DFT results

r2SCAN+U run on Cs2CoO3 (space group Cmcm, No. 63) finished: G-modulus = 14 GPa, elastic modulus = 36 GPa
DFT (r2SCAN) run on PdGeSb (space group P2_1/c, No. 14), (100) face finished: CO adsorption energy (r2SCAN) = -0.73 eV, COOH adsorption energy (r2SCAN) = -0.33 eV, E_ads(CO) − E_ads(COOH) (r2SCAN) = -0.40 eV